First-principles data

1. HfCo5NiGe6 [Cmm2], +2.25% uniaxial strain along [100]: SevenNet-l3i5 (machine-learned potential) E_strained − E_unstrained 3.245 meV atom⁻¹, longitudinal stress in uniaxial tension (+) or compression (−) 3.453 GPa
2. HfTiSi2 [Pmc2_1], +3% biaxial strain parallel to (001): PET-OMat-S (machine-learned potential) E_strained − E_unstrained 22.66 meV atom⁻¹, mean in-plane normal stress in the tension-positive convention 7.349 GPa
3. Ni4SiGe3 [Pmn2_1], under uniaxial strain of -3% in the [001] direction: DFT (LDA) (remark: doubtful) E_strained − E_unstrained 5.056 meV atom⁻¹
4. In4GaAlSb6 [Cm], +3% uniaxial strain along [100], other dimensions held: DFT (PBEsol) E_strained − E_unstrained 6.104 meV atom⁻¹, longitudinal stress in uniaxial tension (+) or compression (−) 1.992 GPa
5. Ti4CN3 [C2/m], under uniaxial strain of +0.8% in the [100] direction: GFN1-xTB (tight binding) E_strained − E_unstrained 0.601 meV atom⁻¹, longitudinal stress in uniaxial tension (+) or compression (−) 2.344 GPa
6. zinc telluride (ZnTe), -3% biaxial strain parallel to (110): DFT (PBE) E_strained − E_unstrained 15.21 meV atom⁻¹, mean in-plane normal stress in the tension-positive convention -2.725 GPa
7. Sn4Ge7Si [P3m1], +1.6% biaxial strain parallel to (0001): PET-OMAD-S (machine-learned potential) E_strained − E_unstrained 4.322 meV atom⁻¹, mean in-plane normal stress in the tension-positive convention 1.614 GPa
8. LuScTa2O8 [P2], -2.25% biaxial strain parallel to (001): DFT (PBEsol) E_strained − E_unstrained 11.64 meV atom⁻¹, mean in-plane normal stress in the tension-positive convention -6.806 GPa